DFT results

amorphous Hf2Si2O5N2, reaction Hf-N + HCl → Hf-Cl + H-N of one molecule with one Hf-N bond, at one 2.12 Å bond picked for a low transition state, with the attacked Hf bonded to 3 O and 2 N, and the leaving N to 1 Si and 2 Hf at angles of 99° and 135° to the bond, with the molecule beside it, before it reacts by r2SCAN+rVV10 (remark: a learned potential made the glass) → distance from the attacked Hf to the leaving N 2.14 Å, distance from the attacked Hf to the molecule's Cl 3.09 Å, distance from the molecule's Cl to the transferred H 1.31 Å, distance from the leaving N to the transferred H 3.03 Å